DFT results

| Compound | Symmetry | Case | Functional | Energy relative to the unstrained cell [meV/atom] | Mean in-plane stress, positive in tension [GPa] |
|---|---|---|---|---|---|
| H3 Li1 O2 | C2/m | under biaxial strain of +1.5% in the (001) plane | r2SCAN+D3(BJ) | 0.039 | 0.798 |
| Au4 V1 | C2/m | under biaxial strain of -1.6% in the (001) plane | PET-OMat-S (machine-learned potential) | 3.908 | -2.336 |